Within PET-OMAD-S (machine-learned potential), Bi3KCs (Fmmm, no. 69) is found to have a volume of 44.3 Å³ per atom.
GaAlZn2Au4La2 (C222, no. 21) ([100], [010] shear strain component = +5.4%) was studied in PBEsol+D3 (remark: doubtful: the k-mesh, or the interpolation on it, may be too coarse), where its density of states within about 0.2 eV of the Fermi level equals 0.649 states/eV per atom.
Re2Mo2S7Se (P3m1, no. 156) (under 1.5 GPa) was studied in HSE12s+SOC, where its density of states within about 0.4 eV of the Fermi level equals 0.306 states/eV per atom.
Within r2SCAN+D3(BJ), C10Cl4N4S4 (P21/c) (remark: without LO-TO splitting) is found to have a highest zone-center phonon frequency of 1533 cm⁻¹.